Calculated properties

Calculations on MoCrSe6 (space group #6) with rVV10 yield a shortest bond length from Cr to its first coordination sphere of 2.145 Å and a distance from Cr to its farthest first-shell neighbor of 2.333 Å.

Calculations on CrFeB8 (space group #10) with PBEsol yield a shortest bond length from Cr to its first coordination sphere of 2.019 Å and a distance from Cr to its farthest first-shell neighbor of 2.233 Å.